DFT results

crystal & method & remark & thermochemical threshold energy at 0 K [eV] \\
\hline
gas-phase dissociative electron attachment e⁻ + BCl(NMe2)2 → BCl(NMe2)⁻ + NMe2 & ωB97M-V//ωB97X-D3(BJ) & not checked against measurements & 4.18 \\
electron-induced dipolar dissociation of gaseous GeOI2 into I⁻ and rearranged GeOI⁺ & r²SCAN-D4//ωB97X-D3(BJ) & not checked against measurements & 7.48 \\